Computed values

r2SCAN shifted to the HSE06 gap gives GaBiTeO$_6$ [P$\bar{3}$1c, #163] an onset of direct absorption at 1 per μm of 3.97 eV, a calculated onset above band gap of 0.44 eV, an onset of direct absorption at 10 per μm of 4.29 eV, a direct absorption at 589 nm of 0.00 per μm and an efficiency of an ideal solar cell 0.5 μm thick by direct absorption of 0.0 %.

r2SCAN+rVV10 shifted to the HSE06 gap predicts that H5IO6 [P21/c] has an onset of direct absorption at 1 per μm of 5.19 eV, a calculated onset above band gap of 0.51 eV, an onset of direct absorption at 10 per μm of 5.65 eV, a direct absorption at 589 nm of 0.00 per μm and an efficiency of an ideal solar cell 0.5 μm thick by direct absorption of 0.0 %.

r2SCAN shifted to the HSE06 gap predicts that Cs$_2$RbCoC$_6$N$_6$ [P2$_1$/c, #14] has an onset of direct absorption at 1 per μm of 6.98 eV, a calculated onset above band gap of 0.06 eV, an onset of direct absorption at 10 per μm of 7.79 eV, a direct absorption at 589 nm of 0.00 per μm and an efficiency of an ideal solar cell 0.5 μm thick by direct absorption of 0.0 %.

r2SCAN+U shifted to the HSE06 gap gives SnMnGeO$_5$ [C2/c, #15] an onset of direct absorption at 1 per μm of 4.25 eV, a calculated onset above band gap of 1.01 eV, an onset of direct absorption at 10 per μm of 5.22 eV, a direct absorption at 589 nm of 0.00 per μm and an efficiency of an ideal solar cell 0.5 μm thick by direct absorption of 0.3 %.

r2SCAN shifted to the HSE06 gap predicts that Sr2TbCu2GaO7 [Ima2] (remark: 4f levels left out) has an onset of direct absorption at 1 per μm of 3.46 eV, a calculated onset above band gap of 0.69 eV, an onset of direct absorption at 10 per μm of 3.54 eV, a direct absorption at 589 nm of 0.00 per μm and an efficiency of an ideal solar cell 0.5 μm thick by direct absorption of 1.1 %.

r2SCAN shifted to the HSE06 gap gives SnInRbF$_6$ [P312, #149] an onset of direct absorption at 1 per μm of 5.15 eV, a calculated onset above band gap of 0.35 eV, an onset of direct absorption at 10 per μm of 5.16 eV, a direct absorption at 589 nm of 0.00 per μm and an efficiency of an ideal solar cell 0.5 μm thick by direct absorption of 0.0 %.

r2SCAN shifted to the HSE06 gap predicts that MgBiO$_2$F [P2$_1$/m, #11] has an onset of direct absorption at 1 per μm of 4.97 eV, a calculated onset above band gap of 0.10 eV, an onset of direct absorption at 10 per μm of 5.09 eV, a direct absorption at 589 nm of 0.00 per μm and an efficiency of an ideal solar cell 0.5 μm thick by direct absorption of 0.0 %.

r2SCAN+U+rVV10 shifted to the HSE06 gap gives VF$_4$ [I4/mmm, #139] an onset of direct absorption at 1 per μm of 5.60 eV, a calculated onset above band gap of 1.75 eV, an onset of direct absorption at 10 per μm of 5.64 eV, a direct absorption at 589 nm of 0.00 per μm and an efficiency of an ideal solar cell 0.5 μm thick by direct absorption of 0.0 %.